DFT results

We ran r2SCAN on Pd in #225 and found that its average DOS within approximately ±0.2 eV of the Fermi level is 2.017 states/eV per atom and its average vF is 2.990 10⁵ m/s.
We ran r2SCAN on In in P6/mmm and found that its average DOS within approximately ±0.2 eV of the Fermi level is 0.571 states/eV per atom and its average vF is 13.26 10⁵ m/s.
When WGeSi in Cmcm (+1.6% uniaxial strain along [100], other dimensions held) is calculated with WC (remark: doubtful), the average DOS within approximately ±0.2 eV of the Fermi level is 0.152 states/eV per atom.
When SbVS4 in P-6m2 is calculated with r²SCAN+rVV10, the average DOS within approximately ±0.2 eV of the Fermi level is 0.356 states/eV per atom, the spin polarisation in the vicinity of the Fermi level is 25.41 % and the maximum local spin moment is 1.244 μ_B.
We ran PBEsol on AuNiCu4Ga4 in P4mm (remark: doubtful: the k-mesh, or the interpolation on it, may be too coarse) and found that its average DOS within approximately ±0.2 eV of the Fermi level is 0.357 states/eV per atom.
When ordered Nb₀.₈Ta₀.₂N in #187 is calculated with PBE, the average DOS within approximately ±0.2 eV of the Fermi level is 0.097 states/eV per atom.
When MoPtTi₂ in #225 is calculated with PBEsol (remark: doubtful), the average DOS within approximately ±0.2 eV of the Fermi level is 0.347 states/eV per atom.
When W2CuAl5 in P4/mmm (+1.6% biaxial strain in the (110) plane) is calculated with PBE (remark: doubtful), the average DOS within approximately ±0.2 eV of the Fermi level is 0.129 states/eV per atom and the mean in-plane stress σ∥ (positive = tensile) is 5.793 GPa.